DFT results

titanium tungsten tantalum carbide TiWTaC3 (P3m1, #156); WC; computed electronic band gap 0.00 eV
CsCl-type potassium hydride, biaxially strained by +2.4% in the (001) plane; r2SCAN+D4; strain-induced change in total energy 3.585 meV per atom; mean in-plane stress (negative in compression) 1.210 GPa
Sc-Hf-Sn compound ScHfSn (P4/nmm, #129); hybrid DFT (HSE06); C33 189.6 GPa; C44 40.08 GPa; Poisson's ratio (Hill) 0.302; polycrystalline longitudinal elastic wave velocity vl 4.198 km/s; polycrystalline transverse sound velocity 2.236 km/s; Debye temperature ΘD from the average sound velocity 260.0 K
magnesium gallium telluride MgGa2Te4 (P-42m, #111); hybrid DFT (HSE06) (remark: doubtful: it includes the strain energy of another functional's geometry); ΔHf -0.59 eV per atom
zirconium vanadium gallium nitride ZrV5Ga2N2 (Amm2, #38); DFT (r2SCAN); ρ_calc 6.776 g cm⁻³; mean NN distance 2.144 Å; a-axis length 8.313 Å; b 2.977 Å; c 10.17 Å; average nearest-neighbor distance around Zr (CN = 2) 2.235 Å
rubidium indium selenide RbInSe (Cmcm, #63), [010] axis strained uniaxially by -1%; MACE-MPA-0 (machine-learned potential); softest optical mode frequency at q = 0 (negative if unstable) 32.20 cm^-1
magnesium platinum boride Mg2Pt6B (Fm-3m, #225); rSCAN; average volume per atom 14.7 Å³/atom
Sc-Ru-Ni-In compound ScRuNiIn (F-43m, #216); hybrid DFT (HSE06); bulk modulus B0 152 GPa
Rb2KInI2Br2 (P2/m, #10); DFT-PBEsol (remark: doubtful); mh* (harmonic average over directions) 1.238 m₀
Nb-Ir-Ga compound NbIrGa (P-62m, #189); HSE12s; computed electronic band gap 0.00 eV
SrCO3 (strontium carbonate) (R3m, #160), [1-100] axis strained uniaxially by +1%; PBEsol+D3(BJ); softest optical mode frequency at q = 0 (negative if unstable) 182.6 cm^-1
Sn2ZnSSe2 (P3m1, #156); DFT (r2SCAN); average volume per atom 31.7 Å³/atom
mercury zinc telluride HgZn2Te3 (P3m1, #156), under +3.6% shear between [1-100] and [11-20]; hybrid DFT (HSE06); computed Eg^dir 0.975 eV; strain-induced change in total energy 2.813 meV per atom; tangential stress 0.805 GPa
ordered WIn0.5Ga0.5O4 (Imm2, #44), at p = 4.5 GPa; MACE-MPA-0 (machine-learned potential); softest optical mode frequency at q = 0 (negative if unstable) 74.53 cm^-1
lanthanum gold oxide LaAuO3 (Ama2, #40); SevenNet-l3i5 (machine-learned potential) (remark: without LO-TO splitting); ω_max(Γ) 587 cm^-1
AgP3O6 (P2/m); DFT-PBEsol; ρ_calc 3.459 g cm⁻³; mean NN distance 1.739 Å; a-axis length 4.682 Å; b 4.843 Å; c 6.430 Å; angle between the a and c axes of the conventional cell 102.2 °